Formula	Symmetry	System	Theory	Work function φ [eV]
tetragonal CoFe$_{3}$(1 1 0)	P4/mmm, no. 123	7.9 Å thick layer	PBEsol	4.9